Computed values

Q: What does DFT (LDA) give for In6TiGa11Sb18 in P1 (remark: doubtful: the moment doesn't fit the electron count, so bands are partly filled on this k-mesh)?
A: The calculated HOMO-LUMO energy gap ΔE<sub>HL</sub> is 0.000 eV.

Task: estimate the M08-HX result for a neutral Ge-site vacancy (site 2 of 2) in Zn<sub>3</sub>Ga<sub>2</sub>Ge<sub>3</sub>N<sub>8</sub> in No. 81 (32 atoms/cell).
Answer: calculated HOMO-LUMO energy gap ΔE<sub>HL</sub> 2.887 eV, M<sub>tot</sub> per cell 4 μB and highest spin moment of any atom 0.554 μB

Task: estimate the DFT (LDA) result for Re at the Ga position in zinc blende GaAs in No. 216 (substituted fraction x = 1/16).
Answer: calculated HOMO-LUMO energy gap ΔE<sub>HL</sub> 0.152 eV

Task: estimate the DD-PBE0 result for Pb at the Ag position in Cs<sub>2</sub>AgNbS<sub>4</sub> in No. 2 (substituted fraction x = 1/4).
Answer: calculated HOMO-LUMO energy gap ΔE<sub>HL</sub> 1.980 eV, M<sub>tot</sub> per cell 1 μB and highest spin moment of any atom 0.268 μB

Q: What does DFT-r2SCAN give for neutral interstitial Mn in Ba<sub>2</sub>PoMnO<sub>6</sub> in No. 225 (40 atoms/cell) (remark: not the ground state; doubtful: the moment doesn't fit the electron count, so bands are partly filled on this k-mesh)?
A: The calculated HOMO-LUMO energy gap ΔE<sub>HL</sub> is 0.000 eV.

Task: estimate the DFT-PBEsol result for a neutral P vacancy (site 2 of 4) in InGa7P8 in Amm2 (32-atom cell).
Answer: calculated HOMO-LUMO energy gap ΔE<sub>HL</sub> 0.000 eV

Task: estimate the DFT-PBEsol result for S at the N position in CsCdN<sub>3</sub>O<sub>6</sub> in No. 146 (8.33% S doping).
Answer: calculated HOMO-LUMO energy gap ΔE<sub>HL</sub> 0.700 eV

Q: What does vdW-DF3-opt2 give for a neutral Na-site vacancy in NaHgF<sub>3</sub> in No. 161 (40 atoms/cell)?
A: The calculated HOMO-LUMO energy gap ΔE<sub>HL</sub> is 0.000 eV.